Simulation summary

Crystal, Space group, Case, Method, Result
BaZnGa, P-6m2, -, HISS, mean density of states in a window of roughly ±0.2 eV centred on EF 0.736 states/eV per atom; average electron speed at the Fermi level 4.399 10⁵ m/s; VRH shear modulus G 11.68 GPa; VRH-averaged elastic modulus E 31.41 GPa; elastic tensor component C11 49.27 GPa; elastic tensor component C12 34.48 GPa
LaPt2Al2B, P4/mmm, -, SCAN, mean density of states in a window of roughly ±0.2 eV centred on EF 0.530 states/eV per atom
Au3AsTe4, "I-42m, No. 121", -, vdW-DF-cx, mean density of states in a window of roughly ±0.2 eV centred on EF 0.449 states/eV per atom
Mg3Y2La, "P4/mmm, No. 123", -, optB88-vdW, mean density of states in a window of roughly ±0.2 eV centred on EF 1.179 states/eV per atom
Zr2WMo, P4mm, -, HSE06, mean density of states in a window of roughly ±0.2 eV centred on EF 0.827 states/eV per atom
ScHfO2, P63/mmc, -, OFR2, mean density of states in a window of roughly ±0.2 eV centred on EF 0.409 states/eV per atom
Mn5SbAs4, Immm, -, AM05, mean density of states in a window of roughly ±0.2 eV centred on EF 0.484 states/eV per atom; DOS spin polarization near EF 16.38 %; largest atomic spin magnetic moment 3.714 μB
NbPtGe, P63mc, -, r2SCAN, mean density of states in a window of roughly ±0.2 eV centred on EF 0.685 states/eV per atom; direction-averaged Drude plasma frequency 3.225 eV; ωp (basal plane) 3.012 eV; c-axis unscreened plasma energy 3.615 eV; ρ × λ (directional average) 15.24 10⁻¹⁶ Ω m²; product of resistivity and electron mean free path in the ab plane 17.66 10⁻¹⁶ Ω m²
ZrAuCu4, "F-43m, No. 216", "(111) plane strained biaxially by +1.6%, remaining dimensions unchanged", HSE06, mean density of states in a window of roughly ±0.2 eV centred on EF 0.414 states/eV per atom; energy relative to the unstrained structure 7.428 meV/atom; half-trace of the in-plane stress tensor (compression negative) 5.055 GPa
ZrNi5, "Cmmm, No. 65", "uniaxially strained by +1.6% along [010], zero transverse strain", HISS, mean density of states in a window of roughly ±0.2 eV centred on EF 0.319 states/eV per atom; energy relative to the unstrained structure 2.473 meV/atom; axial stress under uniaxial loading (tensile positive) 4.106 GPa
TaCuNi, "P6_3/mmc, No. 194", -, SCAN+rVV10, mean density of states in a window of roughly ±0.2 eV centred on EF 0.652 states/eV per atom
Ti3Se2Te4, "P-3m1, No. 164", -, HSE06+D3(BJ), mean density of states in a window of roughly ±0.2 eV centred on EF 0.299 states/eV per atom
V6Pd2CuAu, "Amm2, No. 38", under uniaxial strain of -1% in the [001] direction, PBEsol, mean density of states in a window of roughly ±0.2 eV centred on EF 0.854 states/eV per atom; energy relative to the unstrained structure 0.244 meV/atom; axial stress under uniaxial loading (tensile positive) -0.820 GPa
TiRu2AgAl2, "Cmmm, No. 65", -, LAK, mean density of states in a window of roughly ±0.2 eV centred on EF 0.513 states/eV per atom
Zr2MgIn, "Pmmm, No. 47", -, WC, mean density of states in a window of roughly ±0.2 eV centred on EF 0.820 states/eV per atom; average electron speed at the Fermi level 3.243 10⁵ m/s
MgYAl4, Immm, -, rVV10, mean density of states in a window of roughly ±0.2 eV centred on EF 0.365 states/eV per atom
Au2CdZn, "P4/mmm, No. 123", -, LAK, mean density of states in a window of roughly ±0.2 eV centred on EF 0.229 states/eV per atom
Rh2ZnMg, "P4/mmm, No. 123", -, AM05, mean density of states in a window of roughly ±0.2 eV centred on EF 0.790 states/eV per atom; average electron speed at the Fermi level 4.281 10⁵ m/s
Y2CuZnAs2O2, P-4m2, +1.6% biaxial strain in the (110) plane, r2SCAN, mean density of states in a window of roughly ±0.2 eV centred on EF 0.174 states/eV per atom; energy relative to the unstrained structure 4.092 meV/atom; half-trace of the in-plane stress tensor (compression negative) 2.355 GPa
Ta2Ru2CN3, "Pmm2, No. 25", -, SCAN, mean density of states in a window of roughly ±0.2 eV centred on EF 0.453 states/eV per atom
CsCl-type IrAl, -, under uniaxial strain of -2.25% in the [001] direction, PBEsol, mean density of states in a window of roughly ±0.2 eV centred on EF 0.375 states/eV per atom; average electron speed at the Fermi level 3.101 10⁵ m/s; energy relative to the unstrained structure 6.484 meV/atom; axial stress under uniaxial loading (tensile positive) -7.146 GPa
NbW2Ir3, "P4/mmm, No. 123", -, r2SCAN+SOC, mean density of states in a window of roughly ±0.2 eV centred on EF 0.582 states/eV per atom
BaGeSi, "P-6m2, No. 187", -, rev-vdW-DF2, mean density of states in a window of roughly ±0.2 eV centred on EF 0.454 states/eV per atom
Ta5Sn, "Cmmm, No. 65", -, LDA, mean density of states in a window of roughly ±0.2 eV centred on EF 0.756 states/eV per atom
LaCoSi3, "I4mm, No. 107", -, MS1, mean density of states in a window of roughly ±0.2 eV centred on EF 0.359 states/eV per atom
CuAuIn4, P4/mmm, -, HSE06, mean density of states in a window of roughly ±0.2 eV centred on EF 0.325 states/eV per atom
Hf4N, "Cmmm, No. 65", -, HSE06, mean density of states in a window of roughly ±0.2 eV centred on EF 0.249 states/eV per atom
La2SbAs, R-3m, -, r2SCAN, mean density of states in a window of roughly ±0.2 eV centred on EF 0.071 states/eV per atom
Cu5Ga, Cmmm, -1% biaxial strain in the (001) plane, r2SCAN+D3(BJ)-ATM, mean density of states in a window of roughly ±0.2 eV centred on EF 0.296 states/eV per atom; energy relative to the unstrained structure 1.316 meV/atom; half-trace of the in-plane stress tensor (compression negative) -1.474 GPa
TiCuGa2, "P4/mmm, No. 123", -, PBEsol, mean density of states in a window of roughly ±0.2 eV centred on EF 0.409 states/eV per atom; average electron speed at the Fermi level 4.891 10⁵ m/s; VRH shear modulus G 75.57 GPa; VRH-averaged elastic modulus E 190.3 GPa; elastic tensor component C11 214.2 GPa; elastic tensor component C12 87.12 GPa
TiCuB, "Cmcm, No. 63", -, HSE06, mean density of states in a window of roughly ±0.2 eV centred on EF 0.261 states/eV per atom
LaRhSi, "P4/nmm, No. 129", -, PBEsol, mean density of states in a window of roughly ±0.2 eV centred on EF 0.779 states/eV per atom; VRH shear modulus G 38.42 GPa; VRH-averaged elastic modulus E 96.12 GPa; elastic tensor component C11 160.0 GPa; elastic tensor component C12 69.15 GPa; elastic tensor component C13 42.89 GPa